Simulation summary

DFT-HSE06 run on Zr5GaSn2 in I4/mcm finished: average DOS within approximately ±0.4 eV of the Fermi level = 0.717 states/eV per atom
DFT-HSE06 run on Y2Pd3RhGe4 in C222, gold-on-palladium substitution (4-fold site), 1/9 substitution finished: average DOS within approximately ±0.4 eV of the Fermi level = 0.381 states/eV per atom
DFT-PBEsol run on BaNi2Sn2O7 in I4/mmm, fluorine-on-oxygen substitution (6-fold site), 1/14 substitution (remark: not the ground state; doubtful: the moment doesn't fit the electron count, so bands are partly filled on this k-mesh) finished: average DOS within approximately ±0.4 eV of the Fermi level = 0.207 states/eV per atom, spin polarization near the Fermi level = -66.16 %, total spin moment ms of the cell = 7.35 μ_B, maximum spin magnetic moment on a single atom = 1.481 μ_B
mBEEF run on MnPtRhPd6 in Cm (remark: not the ground state) finished: average DOS within approximately ±0.4 eV of the Fermi level = 1.110 states/eV per atom, spin polarization near the Fermi level = 1.62 %, maximum spin magnetic moment on a single atom = 4.172 μ_B
DFT-r2SCAN run on FePtAu4 in C2/m finished: average DOS within approximately ±0.4 eV of the Fermi level = 0.523 states/eV per atom, spin polarization near the Fermi level = -41.75 %, maximum spin magnetic moment on a single atom = 3.324 μ_B
SG4 run on Ba2Au4GaGe3 in P-4m2, neutral hydrogen interstitial, 30 atoms per supercell (remark: doubtful: the average over energy may be far from the value at the Fermi level itself, and can even change the other way) finished: average DOS within approximately ±0.4 eV of the Fermi level = 0.449 states/eV per atom
HISS run on Hf3Ta2NbN6 in P3m1, neutral niobium vacancy, 48 atoms per supercell finished: average DOS within approximately ±0.4 eV of the Fermi level = 0.172 states/eV per atom
DFT-r2SCAN run on BaYCu2Ge2 in P-3m1, neutral oxygen interstitial, 24 atoms per supercell finished: average DOS within approximately ±0.4 eV of the Fermi level = 0.347 states/eV per atom
DFT-PBEsol run on HgBa2CuO4 in P4/mmm, silver-on-copper substitution, 1/4 substitution finished: average DOS within approximately ±0.4 eV of the Fermi level = 0.096 states/eV per atom
DFT-HSE06 run on Sr2MnGaO5 in Ima2, neutral copper interstitial, 36 atoms per supercell finished: average DOS within approximately ±0.4 eV of the Fermi level = 0.032 states/eV per atom, spin polarization near the Fermi level = 100 %, total spin moment ms of the cell = 17 μ_B, maximum spin magnetic moment on a single atom = 3.769 μ_B
DFT-HSE06 run on Cu3Au-type NbIr3 finished: average DOS within approximately ±0.4 eV of the Fermi level = 0.262 states/eV per atom
DFT-PBEsol run on CuBiO3 in Pnma finished: average DOS within approximately ±0.4 eV of the Fermi level = 0.446 states/eV per atom, modulus of rigidity (Hill average) = 36.92 GPa, modulus of elasticity (Hill average) = 97.01 GPa, Poisson's ratio from the Hill-averaged bulk and shear moduli = 0.314, isotropic aggregate VP = 3.951 km/s, shear sound speed (polycrystalline) = 2.059 km/s
BEEF-vdW run on delafossite PdCoO2 in R-3m, Nb substituting for Co, 14.3% Nb (remark: doubtful: the average over energy may be far from the value at the Fermi level itself, and can even change the other way) finished: average DOS within approximately ±0.4 eV of the Fermi level = 0.403 states/eV per atom
r2SCAN+D3(BJ) run on Ti2CN in P-1, silicon-on-carbon substitution (site 1 of 2), 1/6 substitution finished: average DOS within approximately ±0.4 eV of the Fermi level = 0.325 states/eV per atom
OFR2 run on WV2O5N in Cm, middle pair finished: average DOS within approximately ±0.4 eV of the Fermi level = 0.315 states/eV per atom, spin polarization near the Fermi level = 93.46 %, total spin moment ms of the cell = 6 μ_B, maximum spin magnetic moment on a single atom = 1.681 μ_B
mBEEF run on Ag2Al3 in C2/m finished: average DOS within approximately ±0.4 eV of the Fermi level = 0.320 states/eV per atom